[r2SCAN] Co₃Si₄ in #62: bare plasma frequency ωpl = 3.07 eV, vF,rms = 5.52 ×10⁵ m/s, figure of merit ρ0λ = 29.2 ×10⁻¹⁶ Ω m², minimum unscreened plasma frequency = 1.88 eV, maximum Drude plasma frequency = 4.22 eV, resistivity–mean free path product along the best axis = 15.4 ×10⁻¹⁶ Ω m²
[r2SCAN+rVV10] Sn₆SbTe₃S₂ in #12, 121Sb Mössbauer spectrum: chemical isomer shift of antimony with respect to InSb = -0.60 mm/s, quadrupolar coupling constant at the Sb nucleus = 3.27 mm/s, electric field gradient Vzz at Sb = -7.47 ×10²¹ V/m², EFG asymmetry (Sb) = 0.67
[r2SCAN+rVV10] NpBr₂Cl₃ in #44: electric field gradient Vzz at Br = 14.8 ×10²¹ V/m², EFG asymmetry (Br) = 0.45, magnitude of CQ(Br) = 111 MHz, Br NQR frequency ν_NQR (highest line) = 57.1 MHz
[r2SCAN+rVV10] C₁₄H₁₃NO₅ in #2: average net Bader charge per C atom = 0.15 e, average net Bader charge per H atom = 0.16 e, average net Bader charge per O atom = -0.91 e, average net Bader charge per N atom = 0.35 e
[r2SCAN+rVV10 shifted to the HSE06 gap] GeH₂I₂ in #12: refractive index in the long-wavelength limit = 2.44, high-frequency dielectric constant = 5.97, n at 589 nm = 2.68, long-wavelength birefringence = 0.186, optical birefringence at 589 nm = 0.287, νd = 7.3
[r2SCAN+rVV10] AmIBr in #62: Am-projected spin moment magnitude from a calculation with spin-orbit coupling = 6.51 Bohr magnetons, net spin moment with SOC = 6.87 μB per formula unit
[r2SCAN] Y₂Mg₃Ni₂ in #12: imaginary part of the interband dielectric function at 3 eV = 8.9, imaginary part of the interband dielectric function at 5 eV = 4.2
[r2SCAN] BaAg9In4 in I4/mcm: E_form = -0.2 eV per atom
[r2SCAN] Co₅PdPt₂ in #139: real dielectric function ε1(633 nm) = -9.8, ε2 at 633 nm = 28
[r2SCAN] BaLaCuO2(BO3) in P4bm: Pugh's ductility index (B/G) = 1.95, vl = 5.68 km/s, vt = 3.14 km/s, average sound speed v_avg = 3.49 km/s, characteristic Debye temperature Θ = 443 K, theoretical minimum κL = 1.2 W m⁻¹ K⁻¹
[r2SCAN+rVV10] C₁₂H₁₂O₂S in #1: electron effective mass at 16° from the b axis = 3.3 m0, CB effective mass me* at 17° from the a* direction = 5.8 m0
[r2SCAN+rVV10] SrPtBi₂ in #63: reflectance at 450 nm = 43 %, reflectance at 550 nm = 45 %, reflectance at 633 nm = 49 %, reflectance at 650 nm = 50 %